{"formula": "ZnTe", "sg": "F-43m", "case": "W on Zn's site", "xc": "r2SCAN+rVV10 with HSE06 band edges", "remark": "spin-orbit coupling matters here, and is left out; less sure for a partly filled d or f shell", "(2+/+) thermodynamic transition level above the valence band edge [eV]": 0.63, "(2+/+) thermodynamic transition level below the conduction band edge [eV]": 1.69, "(+/0) thermodynamic transition level above the valence band edge [eV]": 1.27, "(+/0) thermodynamic transition level below the conduction band edge [eV]": 1.05, "(0/-) thermodynamic transition level above the valence band edge [eV]": 1.86, "(0/-) thermodynamic transition level below the conduction band edge [eV]": 0.46}
{"formula": "GaAs (gallium(III) arsenide)", "case": "Si_{Ga}–V_{As} center, net spin 0 μB at charge 0 and 1 μB at charge -1", "xc": "HISS", "remark": "the same atoms are lower as another defect; this method missed its lab check", "(0/-) thermodynamic transition level above the valence band edge [eV]": 1.38, "(0/-) thermodynamic transition level below the conduction band edge [eV]": 0.34}